LiSrP (#187) (+1.2% isotropic strain within the (11$\bar{2}$0) plane) was studied in hybrid DFT (HSE06), where its lowest q = 0 optical phonon frequency ν$_{opt}$ (minus sign if imaginary) equals 121.7 cm^-1.

CoPd$_3$ (#123) (+1% isotropic strain within the (001) plane) was studied in DFT (PBEsol), where its lowest q = 0 optical phonon frequency ν$_{opt}$ (minus sign if imaginary) equals 116.3 cm^-1.